Calculated properties

Task: estimate the r2SCAN meta-GGA result for an O atom (bonded to 1 In and 3 Zn; 3.79 Å from the defect) at an O vacancy holding one H (charge +1; as H on metal; the missing O was bonded to 1 In and 3 Zn; nearest metals Zn at 1.8 Å, Zn at 2.0 Å, In at 2.2 Å, Zn at 2.6 Å and Ga at 3.3 Å) in a-InGaZnO$_{4}$ (remark: not checked against measurements; a learned potential made the glass; without the cell's charged background, about 0.2 eV higher per unit of positive charge; with the core hole its sign may differ).
Answer: O 1s binding energy shift without final-state effects, relative to the O average in the defect-free film 0.26 eV and initial-state O 1s core-level binding energy shift relative to the same atom in the defect-free structure 0.16 eV